According to transition-state theory on RPBE//r2SCAN+rVV10, the reaction O-H* + O-B(OEt)2* → (O)2B(OEt)* + EtOH (later ligand exchange; following O-H* + B(OEt)3 → O-B(OEt)2* + EtOH; the grafted B is bonded to one O of the surface) on amorphous SiO2 with a surface OH density of 4.1 nm⁻² (periodic cell with a 1.45 nm² cross section) (remark: r2SCAN+rVV10 missed its lab check on barriers; one patch of a glass that a learned potential made) has a log₁₀ k at 100 °C (barrier crossing, k in s⁻¹) of 0.4, a log₁₀ k at 200 °C (barrier crossing, k in s⁻¹) of 2.7, a log₁₀ k at 300 °C (barrier crossing, k in s⁻¹) of 4.1 and a log₁₀ k at 400 °C (barrier crossing, k in s⁻¹) of 5.2.